crystal	space group	system	theory	IP [eV]
BBaFO3Zn(11-20) surface	P-6	top layer O, then O and BaZnBF, from the bulk band edges	r2SCAN	6.6